DFT results

- AsSe6IF6 [P2/c]: r2SCAN+rVV10 shifted to the HSE06 gap 589 nm refractive index along an indicatrix axis inclined at 47° to a 2.36, b-axis refractive index at 589 nm 2.63, principal index of refraction at λ = 589 nm with vibration direction 17° from c 3.10
- tetragonal LaTiMnGe₂ [#119]: DFT-r2SCAN mean atomic volume 20.2 Å³/atom
- tetragonal Cr₂Mn₃Ga [#123]: DFT-r2SCAN enthalpy of formation -0.06 eV/atom
- rhombohedral TaW₃ [#166]: DFT-r2SCAN shear modulus 131 GPa, elastic modulus (E) 341 GPa, ν 0.30, density 18.6 g/cm³, bulk modulus 291 GPa, AU 0.09
- Cs2Na(CO3)2 [R-3m]: DFT-HSE06 max. abs. magnetic moment per O atom (within atomic spheres) 0.11 μB
- tetragonal La₂Zn₃AlGe₄ [#115]: DFT-r2SCAN bulk modulus B 75 GPa
- TaOs3Be8 [P3m1]: DFT-r2SCAN reflectance at 450 nm 57 %, reflectance at 550 nm 51 %, reflectance at 633 nm 55 %, reflectance at 650 nm 56 %
- orthorhombic ScMg₅Rh₆ [#65]: DFT-r2SCAN shear modulus 66.0 GPa, elastic modulus (E) 170 GPa, ν 0.28, density 7.22 g/cm³, bulk modulus 131 GPa, AU 0.09
- triclinic C₁₈H₁₆CoN₆O₂S₂ [#2]: r2SCAN+rVV10 principal component of the electric field gradient at the cobalt site 14.8 ×10²¹ V/m², asymmetry parameter of the electric field gradient at Co 0.51, Co NQCC (absolute value) 151 MHz, highest pure quadrupole resonance frequency of cobalt 31.4 MHz, principal component of the electric field gradient at the oxygen site -14.5 ×10²¹ V/m², asymmetry parameter of the electric field gradient at O 0.54
- cubic Cs₂AgGaCl₆ [#225]: r2SCAN+rVV10 highest pure quadrupole resonance frequency of chlorine 16.0 MHz
- tetragonal CrMnAl₂ [#99]: DFT-r2SCAN volume-normalized absorption cross section of a small nanosphere in water (400–700 nm) 10 μm²/μm³, volume-normalized absorption cross section of a small nanosphere in water (700–1350 nm) 3.4 μm²/μm³
- Zr3CuS [Cmcm]: DFT-r2SCAN enthalpy of formation -0.81 eV/atom
- tetragonal Sc₃MoRu₄ [#123]: DFT-r2SCAN ħω_p (intraband, unscreened) 4.60 eV, unscreened plasma energy (minimum over polarisation directions) 2.57 eV, ħω of the lowest plasmon 10.94 eV, −ε1/ε2 at 633 nm 0.06, αs (opaque sample) 40 %, VLT (10 nm film) 20 %
- tetragonal FeGaAl [#107]: DFT-r2SCAN αs (opaque sample) 48 %, VLT (10 nm film) 19 %, mean ε2 over 800–2500 nm (interband only, no Drude term) 16
- trigonal Mg₇Ag₂ [#164]: DFT-r2SCAN width of the hyperbolic frequency range 0.00 eV, mean ε2 over 800–2500 nm (interband only, no Drude term) 56
- monoclinic TiNi₆Zn₃ [#11]: DFT-r2SCAN DOS at EF 0.45 per eV per atom
- triclinic Bi₆CdS₈I₄ [#2]: r2SCAN+rVV10 closest Bi–S contact distance 2.65 Å, closest Cd–S contact distance 2.73 Å, closest Bi–I contact distance 3.13 Å
- orthorhombic La₅Mg₃ [#65]: DFT-r2SCAN DOS at EF 1.24 per eV per atom
- cubic PtSi₂ [#225]: DFT-r2SCAN (remark: metallic, and in good metals electrons carry most of the heat) electronic heat conductivity λe at 300 K by the Wiedemann–Franz–Lorenz law 34 W m-1 K-1, ratio of bulk modulus to shear modulus 7.55, P-wave velocity VP 4.77 km/s, transverse speed of sound 1.60 km/s, Debye sound velocity vD 1.82 km/s, Debye temperature 215 K, minimum lattice thermal conductivity 0.70 W m-1 K-1
- orthorhombic Y₃Pd₄Sn₄ [#71]: DFT-r2SCAN mean ε2 over 800–2500 nm (interband only, no Drude term) 23
- monoclinic Ca₃Al₂Sn₄ [#12]: DFT-r2SCAN interband imaginary permittivity ε″ at 3 eV 22, interband imaginary permittivity ε″ at 5 eV 5.6
- cubic Mn₂IrSi [#216]: DFT-r2SCAN closest Mn–Ir contact distance 2.58 Å, shortest Mn–Mn distance 2.58 Å, closest Mn–Si contact distance 2.58 Å
- cubic YMgIr₄ [#216]: DFT-r2SCAN (remark: metallic, and in good metals electrons carry most of the heat) ratio of bulk modulus to shear modulus 3.71, P-wave velocity VP 4.49 km/s, transverse speed of sound 2.00 km/s, Debye sound velocity vD 2.26 km/s, Debye temperature 261 K, minimum lattice thermal conductivity 0.71 W m-1 K-1
- monoclinic CaMo₅O₈ [#14]: r2SCAN+U mean atomic volume 12.7 Å³/atom
- Ca2Zn4Al3 [Cmce]: DFT-r2SCAN ρλ product along the least favorable axis 28.4 ×10⁻¹⁶ Ω m²
- rhombohedral YMgPd₄Sn₂ [#166]: DFT-r2SCAN density of states at the Fermi energy including spin-orbit interaction 0.38 per eV per atom
- orthorhombic LaPdZn₂Al [#44]: DFT-r2SCAN C11 105 GPa, C12 62.8 GPa, C13 87.3 GPa, C22 115 GPa, C23 70.2 GPa, C33 108 GPa
- rhombohedral Sb₂TeSe₂ [#166]: r2SCAN+rVV10 density of states effective mass for electrons 0.44 m₀, effective DOS Nc (T = 300 K) 7.3e+18 per cm³, gap to the next-higher conduction band 0.33 eV, mh 0.35 m₀, mh* (DOS) 0.43 m₀, effective density of states at the valence band edge at 300 K 7e+18 per cm³
- trigonal TlPbInCl₆ [#149]: r2SCAN+rVV10 density of states effective mass for electrons 1.4 m₀, effective DOS Nc (T = 300 K) 4.1e+19 per cm³, gap to the next-higher conduction band 1.23 eV, mh 2.7 m₀, mh* (DOS) 2.8 m₀, effective density of states at the valence band edge at 300 K 1.1e+20 per cm³
- monoclinic BaV₂SiO₈ [#12]: DFT-r2SCAN energy above the convex hull 35 meV atom⁻¹, cohesive energy per atom 6.08 eV/atom, density 3.88 g/cm³
- rhombohedral RbLi₂InCl₆ [#148]: DFT-HSE06 calculated Eg^dir 5.48 eV, bandgap calculated with spin–orbit coupling (SOC) 5.41 eV
- rhombohedral CaMgSe₂ [#166]: DFT-r2SCAN closest Mg–Se contact distance 2.78 Å, closest Ca–Se contact distance 2.93 Å